Simulation summary

formula, space group, method, mean imaginary relative permittivity ε″ due to interband transitions in the 800–2500 nm range, mean absorption cross section per unit volume of a small sphere in water at wavelengths from 700 to 1350 nm [μm² per μm³], mean absorption cross section per unit volume of a small sphere in water at wavelengths from 400 to 700 nm [μm² per μm³]
tetragonal Sc2Ta2C3N, "I4/mmm, No. 139", DFT (r2SCAN), 6.9, 11.5, 11.2
Zr3S4, Cmmm, DFT (r2SCAN), 20.4, 5.3, 40.3
Th3Pd5-type Y3Si5, -, DFT (r2SCAN), 31.0, 4.8, 12.2
orthorhombic Ca3LaIr, "Cmcm, No. 63", DFT (r2SCAN), 25.9, 8.6, 32.5